Simulation summary

compound, system, method, remark, result
"KTaO₃ (perovskite, 8 f.u. cell, 2 Nb in place of Ta)", "one quasi-random cell, stress-free, space group Cm", r2SCAN+rVV10, not checked against measurements, effective coordination number of Nb 5.7; largest displacement of Nb from its ideal site 0.11 Å; mean bond length of Ta 1.991 Å; shortest bond of Ta 1.948 Å; effective coordination number of Ta 6; largest displacement of Ta from its ideal site 0.05 Å
"ZrO₂ in the antipolar Pbca structure, dual-substituted on the cation sublattice with 6.25% Ba and 12.5% Nb", "stress-free, one quasi-random Zr26Nb4Ba2O64 cell", r2SCAN+rVV10, -, effective coordination number of Nb 6.2; mean bond length of Nb 2.035 Å; effective coordination number of Zr 6.7; mean bond length of Zr 2.151 Å; effective coordination number of Ba 7.0; mean bond length of Ba 2.520 Å